## GaK2NaP2 in Ibam, negative charge carriers (e⁻)
HSE06+SOC results
highest power factor normalised by the relaxation time at 300 K with a Seebeck coefficient of magnitude no less than 100 microvolts per K: 13 ×10¹⁰ W/(m K² s)

## BaBi2MgSr in Cmc21, negative charge carriers (e⁻)
HSE06+SOC results
maximum power factor divided by relaxation time at 300 K: 3.4 ×10¹⁰ W/(m K² s)
maximum power factor divided by relaxation time at 600 K: 9.9 ×10¹⁰ W/(m K² s)
maximum power factor divided by relaxation time at 900 K: 17 ×10¹⁰ W/(m K² s)